Task: estimate the r²SCAN result for Ba3InO4F (space group I4/mcm) (remark: without LO-TO splitting).
Answer: highest Γ-point phonon frequency 603 cm-1

Task: estimate the HSE06 result for CoTi2 (space group No. 140) (remark: without LO-TO splitting).
Answer: highest Γ-point phonon frequency 294 cm-1

Q: What does HISS give for Al7AuLa2 (space group No. 99) (remark: without LO-TO splitting)?
A: The highest Γ-point phonon frequency is 405 cm-1.

Task: estimate the r²SCAN result for TiLi2O3 (space group No. 65) (remark: without LO-TO splitting).
Answer: highest Γ-point phonon frequency 668 cm-1